{"formula": "Ge(111) with 100% of its topmost atoms present as Ge–H (one H each)", "case": "band of the Ge-H stretch of GeH bonded to three Ge (5 modes per cell) at the reacting site before the step Ge-H* + Hf(NMe2)4 → Ge-Hf(NMe2)3* + HNMe2, cell covering 1.2 square nanometres", "xc": "PBEsol", "average length of the bonds undergoing the stretching vibration [Å]": 1.553}
{"formula": "MgZnSe2", "sg": "P-4m2", "case": "interstitial Ar, an ordered alloy, with the pure elements as reservoirs", "xc": "HSE06", "remark": "a lower state may be missing; not checked against measurements", "formation energy for EF in the middle of the band gap [eV]": 3.35, "equilibrium charge state for a mid-gap Fermi level [e]": 0.00, "formation energy at the VBM for charge state +2 [eV]": 1.84, "formation energy at the VBM for charge state 0 [eV]": 3.35}
{"formula": "the aqueous cleavage of the Sn-N bond of SnF3-NHSn(OH)3 (a cluster model of the oxidised surface of a nitride of Sn) by F⁻", "case": "3 further explicit waters, etchant at 1 mol/L, a path on which the metal first binds the new group", "xc": "ωB97M-V/SMD//B3LYP-D4", "remark": "this method missed its lab check; the change with temperature is unreliable; a lower path may exist; the metal has fewer neighbors than in many solids, so may react far more easily than its film; the metal may hold too few waters; ωB97M-V's barriers on metals are below measured ones; forms with a further bridge, which can be much lower, were left out", "overall free-energy barrier ΔG‡ (80 °C, largest climb from the reactants or any earlier minimum) [kJ mol⁻¹]": 105.4, "log10 of the Eyring rate constant per bond (s⁻¹) at 80 °C and 1 M etchant": -2.7}
{"formula": "adsorbate-free AlN(10-10)", "case": "etch step *AlCl2 + HCl(g) → *AlCl2-Cl + H (on 1 N), where Cl is shared with Al (HCl splitting its H-Cl bond; once the site has reacted with 2 HCl), computational cell spanning 0.93 nm² in the surface plane", "xc": "r2SCAN+rVV10", "remark": "the molecule first splits at other atoms; the reference surface relaxed to a lower form; the saddle covers only a later part of the step; the site starts with other ligands than the equation's", "Al-Cl distance at the transition state (a bond that the reaction forms) [Å]": 2.49, "scissile Cl–H bond length in the transition structure [Å]": 2.98}
{"formula": "magnesium oxide (MgO)", "case": "B_Mg-B_Mg associate, charge +1, spin 1/2, about C2 symmetry, nucleus: O with 6 Mg at 2.01 to 2.13 Å, 4.05 Å from the atom with the most spin, mean of 2 alike", "xc": "HSE06", "remark": "this charge is never the stable one", "oxygen-17 hyperfine interaction tensor eigenvalue closest to zero [MHz]": -0.85, "¹⁷O principal hyperfine coupling constant (middle by magnitude) [MHz]": -0.88, "¹⁷O A-tensor eigenvalue of largest magnitude [MHz]": -1.88, "core correction A1c to the ¹⁷O Fermi-contact hyperfine coupling [MHz]": 0.19}
{"formula": "a-In–Ga–Zn–O with cation ratio In:Ga:Zn = 1:3:2", "case": "O atom (bonded to 1 Ga and 3 Zn; 2.83 Å from the defect) at an O vacancy (charge 0; the missing O was bonded to 1 Ga and 3 Zn; nearest metals Zn at 1.2 Å, Ga at 1.4 Å, Zn at 3.0 Å, Zn at 3.2 Å and Ga at 3.2 Å)", "xc": "r2SCAN", "remark": "such values missed their lab check; a learned potential made the glass; includes a lasting rearrangement of the glass", "¹⁷O quadrupolar coupling constant C_Q [MHz]": -2.53, "asymmetry parameter η of the electric field gradient tensor": 0.58}
{"formula": "fully OH- and H-capped GaAs(110), with one OH atop each uppermost Ga and one H atop each uppermost As", "case": "etch step *Ga + *OH + HF(g) + NH3(g) → *Ga-F + H2O(g) + NH3(g) (HF turning OH into H2O, with NH3 as the proton's relay), simulation cell with a 1.35 nm² cross-section parallel to the surface", "xc": "transition-state theory on RPBE//r2SCAN+rVV10", "remark": "not checked against measurements; a lower path may exist; the surface is metastable, as it has a lower form", "common logarithm of the elementary-step rate constant in s⁻¹ at 25 °C, referenced to the adsorbed state": 4.1, "common logarithm of the elementary-step rate constant in s⁻¹ at 250 °C, referenced to the adsorbed state": 7.4, "common logarithm of the elementary-step rate constant in s⁻¹ at 600 °C, referenced to the adsorbed state": 9.2}
{"formula": "(110) RuAl with 1.0 Cl nm⁻² on its terrace", "case": "etch step *RuCl + *Cl → RuCl2(g) (the Ru is an adatom, and takes Cl from the terrace), simulation cell with a 1.00 nm² cross-section parallel to the surface", "xc": "r2SCAN+rVV10", "remark": "its electronic state is in doubt; r2SCAN+rVV10's magnetism here may be an artefact; the open-shell product is less sure", "ZPE correction to the reaction energy toward the non-interacting products [eV]": -0.04}
{"formula": "N on O's site with added F near the interface of amorphous SiO2 on amorphous InGaZnO4", "case": "6.5 Å into the amorphous InGaZnO4 from interface 1", "xc": "HSE06", "remark": "one site in one model; its depth differs with its charge", "net magnetic moment (spin only) in charge state +1 [μB]": 1, "Hirshfeld spin on the main spin-bearing atom, N, q = +1 [μB]": 0.61}
{"formula": "α-cristobalite SiO2(101) with single silanols (one OH per surface Si) at 4.9 per nm²", "case": "reaction O-V(NEtMe)3* → O-V(NEtMe)(NMeCHMe)* + HNEtMe (hydrogen transfer between ligands; following O-H* + V(NEtMe)4 → O-V(NEtMe)3* + HNEtMe; the grafted V is bonded to one O of the surface), cell cross-section 1.63 nm² parallel to the surface", "xc": "rev-vdW-DF2//r2SCAN+rVV10", "remark": "not checked against measurements", "ΔE‡ [eV]": 1.66, "reverse activation energy from the adsorbed products [eV]": 0.79, "energetic span of the reaction path, desorption included (largest rise from any state to a later one) [eV]": 1.75}
{"formula": "diamond cubic Si", "sg": "Fd-3m", "case": "interstitial Pt, net spin 1 μB at charge +1 and 0 μB at charge 0", "xc": "HSE06", "configuration coordinate displacement ΔQ for the +1/0 transition [amu^½ Å]": 1.20, "maximum atomic displacement between charge states +1 and 0 [Å]": 0.08}
{"formula": "W", "sg": "Im-3m", "case": "ordered alloy with Ag on 1 of 16 W sites, neutral W15Ag cell of symmetry Pm-3m", "xc": "PBEsol", "lattice constant a_avg expressed for the parent unit cell [Å]": 3.158}
{"formula": "Al0.25Ga0.75N(0001) with an overlayer of Al2O3", "case": "O vacancy (charge +2; 2.7 Å into the amorphous Al2O3 from the interface at the Ga face (0001) of Al0.25Ga0.75N; nearest its centre are O at 1.5 Å, Al at 1.7 Å and Al at 1.9 Å) in a stack", "xc": "PBEsol on HSE06 geometries", "remark": "atoms' shifts narrowly missed their lab check; one small model of the interface; the glass has partly ordered", "initial-state O 1s binding energy shift due to the defect, for a single atom 1.5 Å from the defect centre [eV]": 2.50, "initial-state Al 2p binding energy shift due to the defect, for a single atom 1.7 Å from the defect centre [eV]": 1.37, "initial-state Al 2p binding energy shift due to the defect, for a single atom 1.9 Å from the defect centre [eV]": 0.91, "initial-state O 1s binding energy shift due to the defect, for a single atom 1.9 Å from the defect centre [eV]": 1.87, "initial-state Al 2p binding energy shift due to the defect, for a single atom 2.1 Å from the defect centre [eV]": 1.16, "initial-state O 1s binding energy shift due to the defect, for a single atom 2.1 Å from the defect centre [eV]": 0.97}
{"formula": "amorphous GaZnO_x (Ga/Zn = 1/2)", "case": "Zn atom (bonded to 4 O; 3.38 Å from the defect) at an O vacancy (charge 0; the missing O was bonded to 1 Ga and 3 Zn; nearest metals Ga at 1.4 Å, Zn at 1.6 Å, Zn at 2.2 Å, Zn at 2.3 Å and Zn at 3.2 Å)", "xc": "LAK on r2SCAN geometries", "remark": "such values missed their lab check; a learned potential made the glass", "⁶⁷Zn quadrupole coupling constant (C_Q) [MHz]": 9.0}
{"formula": "OH adsorbed on bare InAs(110)", "case": "coverage 0.64 per nm², intact", "xc": "r2SCAN+rVV10", "net QTAIM charge of the adsorbate [e]": -0.69, "change in vacuum level on adsorption [eV]": 0.01, "absolute net spin population of the adsorbate from Hirshfeld analysis [μB]": 0.00}
{"formula": "WC", "sg": "P-6m2", "case": "Cl migration by the interstitial mechanism, at rest Cl takes a site of C and pushes that atom out, in the fastest direction, nearly isotropic, under 1 bar of Cl2, as if the solution stayed dilute and no compound formed", "xc": "PBEsol + harmonic transition-state theory on rescaled r2SCAN geometries and vibrations", "remark": "not checked against measurements; the small cell strains the interstitial, raising its energy; the small cell strains the saddle, raising its energy; a lower path may have been missed", "log₁₀ of the permeability Φ (atoms m⁻¹ s⁻¹) at 100 °C": -157.1, "log₁₀ of the permeability Φ (atoms m⁻¹ s⁻¹) at 400 °C": -79.2, "log₁₀ of the permeability Φ (atoms m⁻¹ s⁻¹) at 800 °C": -43.0}
{"formula": "RuTi", "sg": "Pm-3m", "case": "In on Ru's site", "xc": "r2SCAN", "Bader charge on In [e]": -0.53, "local magnetic moment on In [μB]": 0, "V_rel [Å3]": 7.4, "minimum In-Ti distance [Å]": 2.74, "minimum In-Ru distance [Å]": 3.06}
{"formula": "clean (-111)-oriented slab of monoclinic HfO2", "case": "ligand transfer O* + GeF4 → O-GeF3* + F*, which hands F to a top Hf atom (originally bonded to 6 O), simulation cell with a 1.31 nm² cross-section parallel to the surface", "xc": "rev-vdW-DF2//r2SCAN+rVV10", "remark": "not checked against measurements", "adsorption energy before reaction (negative if bound) [eV]": -2.25, "ΔE_rxn (separated reactants → product) [eV]": -2.26}
{"formula": "amorphous GaZnO_x (Ga/Zn = 5/1)", "case": "Ga atom (bonded to 5 O; 2.95 Å from the defect) at an O vacancy with one H 2.9 Å away (charge -1; as H on metal; the missing O was bonded to 3 Ga; the metals nearest to the vacant site are Ga at 1.5 Å, Ga at 1.6 Å, Ga at 2.1 Å, Ga at 3.1 Å and Ga at 3.5 Å)", "xc": "r2SCAN", "remark": "not checked against measurements; a learned potential made the glass; metals trap two of the electrons; without the cell's charged background, about 0.2 eV higher per unit of positive charge; with the core hole its sign may differ", "Ga 1s BE shift (initial state only) vs. mean Ga BE of the defect-free film [eV]": -0.14, "initial-state chemical shift of the Ga 1s XPS binding energy from the same atom's defect-free value [eV]": -0.01}
{"formula": "gaseous InCl(NEt2)", "case": "name: chloro(diethylamido)indium", "xc": "binary-encounter-Bethe (BEB) theory on Hartree-Fock orbitals with an ωB97M-V threshold", "remark": "this method missed its lab check", "σ_max (total electron-impact ionization) [Å²]": 19.9}
{"formula": "Ge4Se3S", "sg": "P-1", "case": "Ru_i, ordered alloy", "xc": "HSE06", "remark": "a lower state may be missing; this method missed its lab check", "q_max (stable charge states) [e]": 2, "q_min (lowest stable charge state) [e]": -2}
{"formula": "entrance-channel complex of the gas-phase Ru(CO)3 + PH3 → RuH(PH2)(CO)3 oxidative addition", "case": "singlet state", "xc": "ωB97M-V//ωB97X-D3(BJ)", "remark": "not checked against measurements", "enthalpy at 298 K with respect to the infinitely separated reactants [kJ mol⁻¹]": -150.2}
{"formula": "amorphous In-Ga-Zn oxide (In:Ga:Zn = 2:1:2)", "case": "O atom (bonded to 1 In, 2 Ga and 1 Zn; 2.65 Å from the defect) at an O vacancy holding one H (charge +1; as H on metal; the missing O was bonded to 2 In and 1 Zn; nearest metals In at 2.1 Å, Zn at 2.5 Å, Zn at 2.6 Å, In at 2.7 Å and Zn at 3.2 Å)", "xc": "HSE06 on r2SCAN geometries", "remark": "such values missed their lab check; a learned potential made the glass", "¹⁷O quadrupolar coupling constant C_Q [MHz]": 2.22}
{"formula": "gas-phase abstraction reaction of Nb(CH3)3Cl2 with SiCl3 to give Nb(CH3)3Cl and SiCl4", "xc": "PBE0-D3(BJ)//ωB97X-D3(BJ)", "remark": "the same calculation in ωB97M-V missed its lab check on transition metals' reaction enthalpies", "ΔrH(298 K) [kJ mol⁻¹]": -74.4}